Q: What does r2SCAN give for a H dopant on a F site (site 3 of 4) in Ba2WO3F4 [Cc, no. 9] (1-in-16 replacement)?
A: The substitution energy E_sub is 5.34 eV.